aqueous Ga(OH)F(H₂O)-OGa(OH)₂(H₂O) + HF₂⁻ reaction (Ga–O cleavage, Ga₂O₃ cluster model), extra explicit waters: 3, etchant: 1 M, path: new group binds to the metal first
functional: ωB97M-V/SMD//B3LYP-D4
remark: this method missed its lab check; includes the metal's uptake of water; the metal may hold too few waters; forms with a further bridge, which can be much lower, were left out
ΔG_RC relative to isolated reactants (T = 25 °C): -2.0 kJ mol⁻¹
Gibbs free energy of the first transition state (Ga-F bond formation) relative to the separated reactants at 25 °C: 16.5 kJ mol⁻¹
ΔG of the first intermediate (bond unbroken, new non-aqua ligand on the metal) vs. separated reactants at 25 °C: -39.0 kJ mol⁻¹
free energy of the second transition state (formation of the Ga–F bond) relative to the isolated reactants at 25 °C: -14.5 kJ mol⁻¹
second-intermediate free energy referenced to the free reactants (bond not yet broken, entering group other than water bonded to the metal, 25 °C): -57.9 kJ mol⁻¹
G(TS3, Ga-O breaking) − ΣG(isolated reactants) at 25 °C: -20.1 kJ mol⁻¹

electron-attachment-induced cleavage of vapor-phase CoOBr₂ into neutral CoOBr and the atomic bromine anion
functional: PBE0-D3(BJ)//ωB97X-D3(BJ)
remark: not checked against measurements; the double hybrid and the other functionals disagree
thermochemical onset at 0 K: -1.94 eV

intermediate in the aqueous oxidation of the Ge-H bond of Ge(GeH3)2F-H (a cluster model of germanium) by H2O2, 3 further explicit waters, etchant at 1 mol/L, multistep oxidation; at this point: adduct
functional: B3LYP-D4/C-PCM
Ge–H(leaving group) distance: 1.542 Å
new Ge–O bond length: 2.023 Å
bond angle between the newly attached and departing groups: 84 deg

[Sn(OH)(H₂O)₃]+ in water, distorted seesaw, singlet
functional: ωB97M-V/SMD//B3LYP-D4 with no outer waters
WBI(Sn–OH): 0.68
lowest Sn–OH2 Wiberg bond index: 0.23
highest Wiberg bond index (WBI) between Sn and a coordinated water molecule: 0.31

Si₃₀B₈O₇₂ model of borosilicate glass with four B for every 15 Si, reaction B-O + HF → B-F + H-O of one molecule with one B-O bond, one typical site, d(B–O) = 1.36 Å, ∠B–O–Si = 125°, attacked B coordination 3 O, leaving O coordination 1 B + 1 Si
functional: rev-vdW-DF2 on r2SCAN+rVV10 geometries
remark: not checked against measurements; the glass is a bond-switching model
pre-reactive complex energy relative to the separated reactants (free molecule and empty glass): -0.39 eV

bare AlN(101̄0) surface, surface N atom (bonded to 4 Al; 0.1 Å below the adsorbate-free surface's top heavy atom) beside the adsorbed product of the step MoO2Cl2 → MoO2Cl* + Cl*, adsorbate coverage of 1.08 per nm²
functional: PBEsol ΔSCF on r2SCAN+rVV10 geometries
remark: its lab check passed, but had no case like this; the product may have lower forms
N 1s BE (vs. E_vac of the adsorbate-free surface, one-point calibration to experiment): 401.19 eV
N 1s binding energy shift relative to the substrate peak: -0.17 eV

hexagonal SiC (P6₃mc), recoiling Si atom, 4H stacking, struck atom on one of the non-equivalent sites with 4 C first neighbours, 0 K cell of 192 atoms, knock-on direction [-0.2 -0.8 1 0.35], tilted 54° from the vector to a bonded neighbour, Si atom 4.3 Å ahead along the recoil line and 0.7 Å off it
functional: r2SCAN molecular dynamics
maximum displacement of the primary knock-on atom after a recoil of 11.9 eV: 1.54 Å
maximum displacement of the primary knock-on atom after a recoil of 14.3 eV: 1.96 Å
maximum displacement of the primary knock-on atom after a recoil of 17.2 eV: 2.24 Å
maximum displacement of the primary knock-on atom after a recoil of 20.6 eV: 2.43 Å
maximum displacement of the primary knock-on atom after a recoil of 24.8 eV: 2.61 Å
maximum displacement of the primary knock-on atom after a recoil of 29.7 eV: 2.78 Å

amorphous Al2O3 with 7.2 OH per nm², reaction O-H* + RuCpEt(CO)2 → O-RuEt(CO)2* + CpH (RuCpEt(CO)2 = dicarbonyl(cyclopentadienyl)(ethyl)ruthenium), 1.11 nm² cell, gas at 10 Pa
functional: transition-state theory on HSE06-D3(BJ)//r2SCAN+rVV10
remark: r2SCAN+rVV10 missed its lab check on sticking probabilities; a higher saddle may lie on the way; includes a surface proton's move; one patch of a glass that a learned potential made; the slab has a lower form
log10 of the net rate per site in s⁻¹ at 150 °C, for this reaction in the absence of competing ones: -5.9
log10 of the net rate per site in s⁻¹ at 250 °C, for this reaction in the absence of competing ones: -5.1
log10 of the net rate per site in s⁻¹ at 350 °C, for this reaction in the absence of competing ones: -4.6
log10 of the net rate per site in s⁻¹ at 450 °C, for this reaction in the absence of competing ones: -4.2

N₂ interstitial in amorphous Ga-Zn oxide with a cation ratio of Ga:Zn = 1:5, located by a void, where at net charge 0 it sits as N₂ in molecular form, one N free of metal bonds and the other forming a 2.39 Å Zn–N bond, electron chemical potential at the CBM, referred to gaseous N₂
functional: HSE06 (relaxed in HSE06)
remark: a learned potential made the glass; not checked against measurements; without dispersion; one site in one model
ΔE_f (charge 0): 0.74 eV

baddeleyite-type (P21/c) ZrO₂ with Al substituting 6.25% of the cations, dopant-compensating vacancies on 1.56% of the O sites and additional uncompensated vacancies on 3.12% of the O sites, fully relaxed Zr₃₀Al₂O₆₁ supercell, one special quasi-random structure
functional: GGA-PBEsol
remark: not checked against measurements
shortest pseudocubic lattice parameter: 5.114 Å
intermediate pseudocubic lattice constant: 5.177 Å
longest pseudocubic lattice parameter: 5.268 Å

HCOOH* dissociation to COOH* + H* at the (111) surface of rhodium
functional: r2SCAN+rVV10//rev-vdW-DF2
remark: not checked against measurements; the slab's lower magnetic state isn't used
ΔE of reaction with adsorbates at infinite separation: -0.75 eV

the gas-phase ion-pair formation e⁻ + SnMe3(NC4H8) → SnMe2(NC4H8)⁺ + CH3⁻ + e⁻, ligand: pyrrolidino
functional: r2SCAN-D4//ωB97X-D3(BJ)
remark: not checked against measurements
thermochemical onset at 0 K: 8.60 eV